First-principles data

When La3BC3 (space group P4/mmm) is calculated with DFT (r2SCAN), the total magnetic moment per atom is 0.00 μB/atom.